1. tin substituting for indium together with added hydrogen near the amorphous HfO2/amorphous In3GaZn2O8 interface, distance from interface 1 into the amorphous In3GaZn2O8: 1.5 Å: HISS (remark: one site in one model; shallow levels aren't counted) stable charge state at the VBM of amorphous In3GaZn2O8 2 e, stable charge state with the Fermi level at the conduction band minimum of a-In3GaZn2O8 0.00 e